First-principles data

We ran r²SCAN on HfFe6Ga6 in Immm and found that its Hf local moment is -0.16 μB.
We ran HSE06 on LiLuSn in P63mc and found that its calculated band-gap energy is 0.00 eV.
We ran r2SCAN+U on BiMnO(PO4) in P21/c and found that its site-averaged Mn spin moment (incl. induced contributions) is 5 μB.
We ran r²SCAN on Sc7C2Sb3 in Cmmm and found that its average volume per atom is 19.5 Å3/atom.
We ran r²SCAN on ErCo2Ge2 in I4/mmm and found that its shear modulus of elasticity is 72.9 GPa, its Young's modulus is 184 GPa, its Poisson's ratio (μ) is 0.26, its density is 9.24 g/cm3, its bulk modulus is 127 GPa and its universal anisotropic index is 0.11.
We ran r2SCAN+rVV10 on SmHoNCl3 in C2/m and found that its number of electrons in occupied 3p states per Cl atom is 5.4 and its chlorine 3p band centre (filled states only, valence band top at zero) is -3.49 eV.
We ran r²SCAN on Ta3AlB8 in P6/mmm and found that its calculated E_gap with SO coupling is 0.00 eV.
We ran r2SCAN+rVV10 on Al(SeH)Se in Pma2 and found that its average volume per atom is 21.6 Å3/atom.
We ran r2SCAN+U on Ce7TcBr12 in R-3 and found that its distance between the nearest cerium and technetium atoms is 2.79 Å and its distance between the nearest cerium and bromine atoms is 3.02 Å.
When Ca2Si3 in Cmcm is calculated with r²SCAN, the CIE L* is 59, the CIE a* is 18, the CIE b* is -10 and the CIELAB chroma C* is 21.
We ran r2SCAN+U on TlMgNpBr6 in P-31c and found that its heat of formation is -1.64 eV per atom.
We ran HSE06 on Sr2TmBiO6 in R-3 (remark: 4f levels left out) and found that its calculated band-gap energy is 3.83 eV.
We ran HSE06 on K2BaBr6 in P-1 and found that its calculated band-gap energy is 3.07 eV.
We ran r²SCAN on MnSnSb in Fmmm and found that its number of electrons in occupied 3d states per Mn atom is 5.7, its mean energy of the filled manganese 3d states measured from the Fermi level is -2.99 eV, its number of electrons in occupied 5s states per Sn atom is 1.6, its mean energy of the filled tin 5s states measured from the Fermi level is -6.95 eV, its number of electrons in occupied 5p states per Sn atom is 2.7 and its mean energy of the filled tin 5p states measured from the Fermi level is -3.22 eV.
We ran r²SCAN on Ta2Nb5Ir in I4/mmm (remark: metallic, and in good metals electrons carry most of the heat) and found that its Pugh's ductility index (B/G) is 2.64, its longitudinal elastic wave velocity (vl) is 5.09 km s⁻¹, its vt is 2.55 km s⁻¹, its average sound velocity is 2.86 km s⁻¹, its Debye characteristic temperature is 329 K and its minimum lattice thermal conductivity κ_min is 0.85 W m-1 K-1.
When Ca2AuZnSn2 in P-6m2 is calculated with r²SCAN, the mean imaginary part of the interband dielectric function from 800 to 2500 nm is 21.
When Tl2CeBiSe4 in P2/m is calculated with r2SCAN+rVV10, the Js is 0.048 T.
We ran r²SCAN on TaCo in R-3m and found that its average volume per atom is 13.9 Å3/atom.
When monoclinic SiAs in C2/m is calculated with r2SCAN+rVV10 shifted to the HSE06 gap, the calculated absorption edge offset above Eg is 0.60 eV, the direct optical absorption onset E_onset at 10 μm⁻¹ is 2.88 eV, the α at 589 nm (direct transitions only) is 0.83 per μm and the ideal PCE at 0.5 μm absorber thickness (direct transitions only) is 16.4 %.
We ran r2SCAN+rVV10 on C4H8Br2O2Zn in P21/c and found that its hole effective mass along b is 7.4 m0, its m* of holes at 12° from the a-axis is 18 m0 and its hole effective mass at 12° from the normal to the ab plane is 33 m0.
When Nb8O3(PO4)(P2O7)7 in P1 is calculated with r²SCAN, the VBM offset between the two spin channels is 2.39 eV and the conduction band edge splitting ΔEc between spin channels is 0.04 eV.
We ran r²SCAN on ScTaRu2 in P4/mmm and found that its optical absorption per unit volume of a small spherical particle in water between 400 and 700 nm is 9.0 μm²/μm³ and its optical absorption per unit volume of a small spherical particle in water between 700 and 1350 nm is 4.3 μm²/μm³.
We ran r2SCAN+rVV10 on PuHICl in R3m and found that its electron mass m* in the basal (ab) plane is 38 m0.
We ran r²SCAN on Zr4SnN3 in P63/mmc and found that its ρλ along the worst axis is 22.9 ×10⁻¹⁶ Ω m².